compound & space group & system & method & result \\
\hline
Zr & P6$_{3}$/mmc, hexagonal & Ti substituting for Zr at the I2 intrinsic stacking fault on (0001) & r2SCAN & d$_{min}$(Ti–X) at the site nearest the fault plane, X = any neighboring atom 3.131 Å; nearest-neighbor distance of Ti far from the fault 3.131 Å; V$_{rel}$ (far from the fault) -6.1 Å³ \\
Ta & Im$\bar{3}$m, cubic & substitutional Ti on the Ta site at the 1/2⟨111⟩ screw dislocation, slip vector 1/2⟨111⟩, line sense along ⟨111⟩, one defect per 8.5 Å of dislocation length & PBEsol & nearest-neighbor distance of Ti in the bulk 2.84 Å; Löwdin charge of Ti in the bulk 0.39 e \\
Rh & Fm$\bar{3}$m, cubic & Rh-site Ti impurity at the 60° dislocation (b = 1/2⟨110⟩), b = 1/2⟨110⟩, line direction ⟨110⟩, slip plane (111), defect spacing of 8.0 Å along the line & PBEsol & d$_{NN}$(Ti) at the dislocation core 2.55 Å; Löwdin Q(Ti), core site 0.42 e; core-centre distance of the minimum-energy site 1.3 Å; excess Voronoi volume of the lowest-energy site, evaluated in the undecorated dislocation core 4.7 % \\